[r2SCAN+U] rhombohedral CdGe2VO6 (space group R3) (remark: the magnetic order is undecided): net spin moment = 0.00 Bohr magnetons per atom
[r2SCAN+rVV10] ScCd2Sn (space group P4/mmm): volume per atom = 21.4 Å^3/atom
[r²SCAN] orthorhombic Ag3ZnO2 (space group Pmm2): volume per atom = 14.6 Å^3/atom
[r²SCAN] Y2RuO6 (space group Pbca): net spin moment = 0.00 Bohr magnetons per atom
[r²SCAN] ScVGe (space group P4/nmm) (remark: the magnetic order is undecided): largest local moment = 0.24 Bohr magnetons, volume magnetization μ0M = 0.14 T, absolute spin polarisation at the Fermi level = 36 %, E(lowest non-FM order) − E(FM) = 2.4 meV per magnetic atom
[r2SCAN+rVV10] orthorhombic TaNF2 (space group Pnma): D_calc = 7.55 g/cc, E_hull (compound itself excluded from the hull) = 88 meV per atom, atomization energy per atom = 6.26 eV atom⁻¹
[r2SCAN+U] orthorhombic Bi2FeO5 (space group Pmc21) (remark: the magnetic order is undecided): largest local moment = 3.56 Bohr magnetons, volume magnetization μ0M = 0.22 T, absolute spin polarisation at the Fermi level = 37 %, E(lowest non-FM order) − E(FM) = -2 meV per magnetic atom
[r2SCAN+rVV10] monoclinic In2SiTe5 (space group C2): volume per atom = 34.5 Å^3/atom
[r2SCAN+U] monoclinic MgW3O8 (space group P2/m): modulus of rigidity = 98 GPa, elastic modulus = 253 GPa
[GGA-PBEsol] cubic Sm16AsS15 (space group Im-3m): f → unoccupied band transition energy within Hubbard-I = 6.2 eV
[r2SCAN+rVV10] orthorhombic Sc2Te2S (space group Ibca): D_calc = 4.58 g/cc, E_hull (compound itself excluded from the hull) = 130 meV per atom, atomization energy per atom = 4.87 eV atom⁻¹
[HSE] orthorhombic VO2 (space group Pca21): E_form = -2.57 eV atom⁻¹ [experimental value: V2O4 (α, P21/c): formation enthalpy = -341.1 kcal/mol (298 K)]
[r2SCAN+U] monoclinic CuNi2CrO6 (space group P21/m): net spin moment = 0.10 Bohr magnetons per atom
[r²SCAN] tetragonal NiZn2Al (space group P4mm): volume per atom = 13.1 Å^3/atom
[r²SCAN] tetragonal Zr2O2Te (space group I4/mmm), (101) slab: γ_surf = 0.99 J/m²
[r²SCAN] monoclinic BaAuInO4 (space group P2/c): volume per atom = 17.1 Å^3/atom
[r²SCAN] monoclinic InRhVO6 (space group Pc): E_form = -1.76 eV atom⁻¹
[r2SCAN+rVV10] monoclinic CuPtSe2 (space group P2/m): net spin moment = 0.00 Bohr magnetons per atom
[r²SCAN] SrVN2 (space group P4/nmm): E_form = -1.26 eV atom⁻¹
[r²SCAN] tetragonal SnTcO4 (space group I41md): E_form = -1.75 eV atom⁻¹
[r2SCAN+U] monoclinic FeVSiO5 (space group C2/c): modulus of rigidity = 82 GPa, elastic modulus = 215 GPa
[r²SCAN] tetragonal CaTa2Ni4 (space group I4/mmm): volume per atom = 15.2 Å^3/atom
[r2SCAN+rVV10] triclinic Zn2SnO3(CO3) (space group P-1): E_form = -1.61 eV atom⁻¹
[r²SCAN] trigonal Mn2NF (space group P-3m1): D_calc = 4.47 g/cc, E_hull (compound itself excluded from the hull) = 251 meV per atom, atomization energy per atom = 4.23 eV atom⁻¹, D(EF) = 0.35 per eV per atom